1. cubic Cs2Ba2(CO3)3 (#199): DFT-r2SCAN bulk modulus B0 41 GPa
2. trigonal In4SeS5 (#156): r2SCAN+rVV10 bulk modulus B0 39 GPa
3. Pd4Sb3Te5 (R3): r2SCAN+rVV10 bulk modulus B0 86 GPa
4. HfTi2N2 (C2/m): DFT-r2SCAN bulk modulus B0 222 GPa
5. CaCu5-type YFe5: DFT-r2SCAN bulk modulus B0 119 GPa
6. tetragonal Na2AlBO4 (#82), no spin: DFT-r2SCAN bulk modulus B0 112 GPa
7. hexagonal Ti2CrB6 (#191): DFT-r2SCAN bulk modulus B0 245 GPa
8. BaBS3 (P1): r2SCAN+rVV10 bulk modulus B0 31 GPa
9. orthorhombic RbHoCdSe3 (#63): r2SCAN+rVV10 bulk modulus B0 28 GPa
10. tetragonal SrIn6 (#125): r2SCAN+rVV10 bulk modulus B0 43 GPa
11. Bi3PdGe6O18 (P1): DFT-r2SCAN bulk modulus B0 44 GPa
12. monoclinic SrTmF5 (#15): DFT-r2SCAN bulk modulus B0 89 GPa